Crystal, Symmetry, Case, Method, Remark, Result
Cd7STe6, R3m, -, DFT (r2SCAN), -, hole effective mass (harmonic mean over directions) 0.225 m0
CaB2S4, I4/m, -, DFT (r2SCAN), doubtful, hole effective mass (harmonic mean over directions) 1.065 m0
ordered In0.25Al0.75P0.5Sb0.25As0.25, "Cm, no. 8", -, DFT-PBEsol, -, hole effective mass (harmonic mean over directions) 0.225 m0
C6H11NS5, "P1, no. 1", -, DFT (LDA), doubtful, hole effective mass (harmonic mean over directions) 3.244 m0
LiNa2AsSe4, "I-4, no. 82", -, WC, -, hole effective mass (harmonic mean over directions) 0.889 m0
PbFBr, -, sheet, DFT-PBEsol, -, hole effective mass (harmonic mean over directions) 0.903 m0; average in-plane Young's modulus of the sheet 48.79 N/m
Na2SiSe3, "Cmc21, no. 36", biaxially strained by +1% in the (001) plane, DFT (r2SCAN), -, hole effective mass (harmonic mean over directions) 1.055 m0; energy relative to the unstrained structure 1.051 meV/atom; average of the two in-plane principal stresses (tension taken as positive) 0.604 GPa
ordered Mg0.4Zn0.6O, "Imm2, no. 44", "-4.5% biaxial strain in (001), no Poisson relaxation", BLYP, doubtful, hole effective mass (harmonic mean over directions) 0.908 m0